Simulation summary

Crystal, Method, Work function Φ [eV]
Heusler ScAu₂In (211), DFT-r2SCAN, 4.1
A15 Nb₃Ir (221), r2SCAN+rVV10, 3.9